formula & case & method & remark & core-level Ir 4f7/2 binding energy (from the Fermi level, calibrated to one measured line) [eV] & core-level Ir 4f7/2 binding-energy shift (relative to the substrate's own line) [eV] & initial-state part of the Ir 4f7/2 shift (relative to the substrate's own line) [eV] & final-state (screening) part of the Ir 4f7/2 shift (relative to the substrate's own line) [eV] \\
\hline
O-covered Ir(111) (0.25 ML, fcc sites, 2×2) & surface Ir atom (bonded to 9 Ir, and to Si of the adsorbate; 1.2 Å below the adsorbate-free surface's top heavy atom) beside reacted SiH2I2 (split into HISi (on Ir and O), OH (with O from the slab, with no bond to the surface) and I (on Ir)), at a coverage of 0.98/nm² & r2SCAN ΔSCF on r2SCAN+rVV10 geometries & its lab check passed, but had no case like this; other products may be lower & 60.66 & -0.15 & -0.37 & 0.22 \\